DFT-PBE run on orthorhombic PtSi finished: average DOS within approximately ±0.2 eV of the Fermi level = 0.245 states/eV per atom
rSCAN run on tetragonal Co₂FeNi (space group P4/mmm, No. 123), Fe-site Cu, 25% Cu substitution finished: average DOS within approximately ±0.4 eV of the Fermi level = 0.785 states/eV per atom, spin polarization near the Fermi level = -66.86 %, M_tot per cell = 24.99 μB, largest local spin magnetic moment μ_spin = 2.909 μB
GLLB-SC run on Ge4S2SeTe (space group Pm) finished: computed band gap = 0.56 eV
DFT-PBEsol run on monoclinic AsNbP (space group C2/m, No. 12), P-site O, 1 out of 12 finished: lattice constant a = 9.104 Å, unit-cell edge length b = 3.327 Å, unit-cell parameter c = 7.534 Å, mean shortest interatomic distance from the doping site = 1.750 Å, volumetric strain based on volume per atom = -1.359 %
DFT (r2SCAN) run on 4H-CSi, (101̄0) slab, 10.7 Å thick hydrogen-passivated film finished: computed band gap = 2.96 eV; vs experiment: bulk CSi (4H, P63mc): band gap = 3.3 eV (indirect)
DFT (r2SCAN) run on cubic Ni₂Si (space group Fm3̄m, No. 225), (110) slab, t_film = 13.2 Å finished: work function = 4.93 eV; vs experiment: Ni2Si (Pnma): work function = 4.9 eV
SevenNet-l3i5 (machine-learned potential) run on rhombohedral Al₂NP (space group R3m, No. 160), neutral P antisite on the Al site (4-fold site), pure-element reservoirs, 28-atom supercell finished: ΔE_f = 1.60 eV
HSE06@PBE run on SnPtS2Se2 (space group P2/m), sheet, 3 layers finished: EA = 4.62 eV
hybrid DFT (HSE06) run on ZrTiS4 (space group P21/m), (010) surface, 3.7 Å film finished: computed band gap = 2.34 eV
vdW-DF2 run on Cr (space group Im-3m), (001) surface, 4.2 Å film (remark: doubtful) finished: net magnetic moment μ = 1.29 μ_B/atom
r2SCAN+D4 run on rhombohedral ordered AlP₀.₅As₀.₅ (space group R3m, No. 160), (112̄0) slab, t_film = 5.9 Å (remark: doubtful: it includes the strain energy of another functional's geometry) finished: E_surf = 1.11 J/m2
B3LYP run on monoclinic GaInN₃Sc (space group P2₁, No. 4) finished: computed band gap = 3.88 eV